Task: estimate the LAK on r2SCAN geometries result for an O atom (bonded to 2 In and 1 Ga; 2.51 Å from the defect) at interstitial H (charge -1; as a hydroxyl; nearest metals In at 2.5 Å, Ga at 2.7 Å, In at 2.8 Å, In at 2.8 Å and In at 3.1 Å) in amorphous ternary oxide containing indium and gallium in a mole ratio of 3 to 1 (remark: such values missed their lab check; a learned potential made the glass; metals trap two of the electrons, and in HSE06 such forms are almost never as stable as charge +1).
Answer: C_Q (e²qQ/h) of ¹⁷O 5.59 MHz